tetragonal Ta4N3 (space group I4/mmm, #139), H interstitial migration, no tunneling, direction unspecified; r2SCAN + harmonic transition-state theory (remark: not checked against measurements); deuterium-to-hydrogen diffusivity ratio at 100 °C 1.68; deuterium-to-hydrogen diffusivity ratio at 400 °C 1.03; deuterium-to-hydrogen diffusivity ratio at 800 °C 0.84